Simulation summary

r2SCAN+rVV10//rev-vdW-DF2 gives ligand dissociation CuO(acac)* → acac* + CuO* on the (111) facet of Cu (acac: acetylacetonate) (remark: the same calculation in rev-vdW-DF2 missed its lab check; an earlier saddle may be higher) a barrier height from the adsorbed reactant to the transition state of 0.88 eV. r2SCAN+rVV10 gives the 180° ferroelectric domain wall parallel to (010) in the polar orthorhombic (Pca2_1) phase of ZrO₂ (ε_biax = -2% in the plane ⊥ polar axis, tetragonal pattern kept, polar layers shifted by ½ cell) a mean Zr bond length inside a domain of 2.143 Å, a mean bond length dav of Zr in the domain-wall layer of 2.176 Å and a mean Zr bond length at the transition state for domain-wall motion of 2.221 Å.